Calculated properties

Sc2MgRh4In in P4/mmm / r²SCAN / plasma energy 4.3 eV / root mean square Fermi speed 0.60 ×10⁶ m/s / coupling weighted logarithmic mean phonon energy 18 meV / coupling weighted root mean square phonon energy 21 meV / lambda times mean square phonon energy 55 meV² / phonon energy below which half of lambda lies 17 meV
CuGaTeSe in I212121, electrons / r2SCAN + SOC (remark: The undoped crystal's own electrons and holes change the coefficient by 10 μV/K or more up to 10¹⁸ per cm³ at 900 K, and the second set's often at heavier doping and lower temperature too. Those values hang on the gap, and on giving electrons and holes the same relaxation time. r2SCAN usually makes a gap too narrow. HSE06 gives these bands a gap of 1.09 eV) / Seebeck coefficient at 600 K (doping 1e+18 per cm³) -280 μV/K / Seebeck coefficient at 600 K (doping 1e+19 per cm³) -137 μV/K / Seebeck coefficient at 600 K (doping 1e+20 per cm³) -98 μV/K